{"compound": "Ca2VN3 (calcium vanadium nitride)", "space_group": "Cmc21", "system": "neutral vanadium self-interstitial, 36-atom cell, chemical potentials of the pure elements", "method": "MACE-MPA-0 (machine-learned potential)", "E_f [eV]": 2.44}
{"compound": "strontium pyroniobate (Sr2Nb2O7)", "space_group": "C2/m", "system": "(110) surface plane, 16.9-Å-thick slab", "method": "DFT (PBEsol)", "E_vac − E_VBM [eV]": 6.21}